Simulation summary

At the DFT (PBEsol) level, a neutral Y vacancy in YScIn2N4 (Cmmm) (32-atom cell) shows a D(E) averaged from about 0.4 eV below to about 0.4 eV above EF of 0.460 states/eV per atom.
At the DFT-LDA level, NbCr (Pm-3m, no. 221) shows a D(E) averaged from about 0.4 eV below to about 0.4 eV above EF of 1.018 states/eV per atom.
At the DFT (PBEsol) level, V6PdAl (Pm-3, no. 200) shows a D(E) averaged from about 0.4 eV below to about 0.4 eV above EF of 1.323 states/eV per atom.
At the SOGGA level, Cd substituting for Ag (13-fold site) in Pd2Ag7 (P-62m) (1 in 21) shows a D(E) averaged from about 0.4 eV below to about 0.4 eV above EF of 0.331 states/eV per atom.
According to r2SCAN+rVV10, the point defect I(Se) (site 5 of 5) in ZrPt3Se5Te3 (P3m1, no. 156) (on 1 of 15 sublattice sites) has a D(E) averaged from about 0.4 eV below to about 0.4 eV above EF of 0.349 states/eV per atom.
At the DFT (r2SCAN) level, Ag15In4Sb (P4/mmm, no. 123) shows a D(E) averaged from about 0.4 eV below to about 0.4 eV above EF of 0.287 states/eV per atom.
According to rVV10, a neutral Se vacancy (site 1 of 3) in Mo3VSe3Te5 (P3m1) (36-atom cell) has a D(E) averaged from about 0.4 eV below to about 0.4 eV above EF of 0.214 states/eV per atom, a spin polarisation in the vicinity of the Fermi level of 28.38 %, a total magnetic moment per cell of 4.634 μB and a largest atomic spin magnetic moment of 1.534 μB.
At the r2SCAN+SOC level, a neutral Mg-on-Cu antisite in Mg4IrCu (P4/mmm) (24-atom cell) shows a D(E) averaged from about 0.4 eV below to about 0.4 eV above EF of 0.272 states/eV per atom.
At the DFT (PBEsol) level, the point defect Co(Pt) in Pt2Si (I4/mmm, no. 139) (on 1 of 16 sublattice sites) (remark: doubtful: the cell's symmetry or starting geometry may have kept it from a lower structure) shows a D(E) averaged from about 0.4 eV below to about 0.4 eV above EF of 0.419 states/eV per atom.
According to DFT (r2SCAN), the point defect H(i)^{0} in LaRuRhAs2 (I-4m2, no. 119) (25 atoms per supercell) has a D(E) averaged from about 0.4 eV below to about 0.4 eV above EF of 0.502 states/eV per atom.
According to DFT (r2SCAN), VNi2Zn (P4/mmm) has a D(E) averaged from about 0.4 eV below to about 0.4 eV above EF of 0.673 states/eV per atom.
According to DFT (PBEsol), the point defect Hg(Al) in Ti3Al (Pm-3n, no. 223) (on 1 of 8 sublattice sites) has a D(E) averaged from about 0.4 eV below to about 0.4 eV above EF of 1.353 states/eV per atom.
At the r2SCAN+D3(BJ) level, Bi substituting for Te (site 1 of 4) in PtSTe (Pm) (1 in 8) shows a D(E) averaged from about 0.4 eV below to about 0.4 eV above EF of 0.236 states/eV per atom.
At the TASK level, NbMnPd14 (P4/mmm) shows a D(E) averaged from about 0.4 eV below to about 0.4 eV above EF of 0.855 states/eV per atom, a spin polarisation in the vicinity of the Fermi level of -6.09 % and a largest atomic spin magnetic moment of 4.287 μB.
According to SG4, Ta7Nb7V7C12P2 (R3, no. 146) (pair in the far arrangement) has a D(E) averaged from about 0.4 eV below to about 0.4 eV above EF of 0.501 states/eV per atom.
According to DFT-LDA, RbFe2Te3 (Cmcm, no. 63) has a D(E) averaged from about 0.4 eV below to about 0.4 eV above EF of 0.850 states/eV per atom and a largest atomic spin magnetic moment of 2.262 μB.
According to DFT (r2SCAN), IrCoNi2Al4 (I4mm, no. 107) has a D(E) averaged from about 0.4 eV below to about 0.4 eV above EF of 0.475 states/eV per atom.
According to HISS+SOC, Ti3Cu3S8 (R-3m, no. 166) has a D(E) averaged from about 0.4 eV below to about 0.4 eV above EF of 0.243 states/eV per atom.
According to hybrid DFT (HSE06), the point defect V(P)^{0} in EuAgP (P63/mmc, no. 194) (24 atoms per supercell) has a D(E) averaged from about 0.4 eV below to about 0.4 eV above EF of 0.177 states/eV per atom, a spin polarisation in the vicinity of the Fermi level of 46.87 %, a total magnetic moment per cell of 56.66 μB and a largest atomic spin magnetic moment of 6.972 μB.
According to DFT (PBEsol), a neutral N vacancy (site 4 of 6) in TiNb2V3N6 (P1) (36-atom cell) has a D(E) averaged from about 0.4 eV below to about 0.4 eV above EF of 0.593 states/eV per atom.
At the r2SCAN+rVV10 level, TaRuCoAl (F-43m, no. 216) shows a D(E) averaged from about 0.4 eV below to about 0.4 eV above EF of 0.343 states/eV per atom, a spin polarisation in the vicinity of the Fermi level of 96.91 % and a largest atomic spin magnetic moment of 1.154 μB.
At the DFT (r2SCAN) level, the point defect V(Ga)^{0} in Y2Ir3Ga (R-3m, no. 166) (24 atoms per supercell) (remark: doubtful: the average over energy may be far from the value at the Fermi level itself, and can even change the other way) shows a D(E) averaged from about 0.4 eV below to about 0.4 eV above EF of 0.636 states/eV per atom.
At the hybrid DFT (HSE06) level, Ti3Ru2Cu (P4/mmm, no. 123) shows a D(E) averaged from about 0.4 eV below to about 0.4 eV above EF of 0.483 states/eV per atom.
At the HSE12 level, the point defect Zr(i)^{0} in Sc4ZrO (P-1, no. 2) (36 atoms per supercell) shows a D(E) averaged from about 0.4 eV below to about 0.4 eV above EF of 0.593 states/eV per atom.
According to hybrid DFT (HSE06), Pt5Pd (P4/mmm, no. 123) has a D(E) averaged from about 0.4 eV below to about 0.4 eV above EF of 1.198 states/eV per atom.
According to DFT (r2SCAN), the point defect Hf(i)^{0} in Hf2CSi (P63/mmc, no. 194) (32 atoms per supercell) has a D(E) averaged from about 0.4 eV below to about 0.4 eV above EF of 0.366 states/eV per atom.
According to N12-SX, Sc3HfC2Sb2 (P3m1) has a D(E) averaged from about 0.4 eV below to about 0.4 eV above EF of 0.353 states/eV per atom.
According to hybrid DFT (HSE06), the point defect Br(O) in IrO2 (Pa-3, no. 205) (with 6.25% bromine) has a D(E) averaged from about 0.4 eV below to about 0.4 eV above EF of 0.452 states/eV per atom.
According to DFT (PBEsol), the point defect Al(Si) in Rh2Si (Pnma, no. 62) (on 1 of 8 sublattice sites) has a D(E) averaged from about 0.4 eV below to about 0.4 eV above EF of 0.655 states/eV per atom.
According to DFT (PBEsol), the point defect H(i)^{0} in Sn3GeSi10 (Cm, no. 8) (42 atoms per supercell) has a D(E) averaged from about 0.4 eV below to about 0.4 eV above EF of 0.090 states/eV per atom.
According to hybrid DFT (HSE06), Ba4Ti4P7N (I-42m) has a D(E) averaged from about 0.4 eV below to about 0.4 eV above EF of 0.083 states/eV per atom.
According to DFT-LDA, the point defect Co(Ru) (next to 8 Al, 2 Ni and 4 Ru) in Ru5Ni2Al7 (P4/mmm, no. 123) (with 20% cobalt) has a D(E) averaged from about 0.4 eV below to about 0.4 eV above EF of 0.596 states/eV per atom, a total magnetic moment per cell of 0.000 μB and a largest atomic spin magnetic moment of 0.000 μB.